DFT results

* MoWS4 in P-6m2: DFT-LDA (remark: doubtful: it includes the strain energy of another functional's geometry) ΔH_f -1.07 eV per atom
* O5SbTa in #6: DFT (PBE) ΔH_f -1.99 eV per atom